Within r2SCAN+rVV10, the Bi_5 cluster on a 1T-SnS2 monolayer (lowest-energy structure lying parallel to the surface) is found to have a shortest Bi-Bi distance within the cluster of 2.84 Å, a shortest distance to a surface S atom of 3.32 Å, a net Bader charge on the cluster of 0.50 e, a net Hirshfeld spin moment on the cluster of 0.8 μB and an adhesion energy against the free cluster frozen in this shape (positive if bound) of 1.03 eV. Bi2 cluster adsorbed on clean GaAs(110) (lowest-energy structure lying parallel to the surface) was studied in r2SCAN+rVV10, where its shortest Bi-Bi distance within the cluster equals 2.95 Å, its shortest distance to a surface Ga atom equals 2.70 Å, its net Bader charge on the cluster equals 0.26 e, its net Hirshfeld spin moment on the cluster equals 0.0 μB and its adhesion energy against the free cluster frozen in this shape (positive if bound) equals 2.19 eV.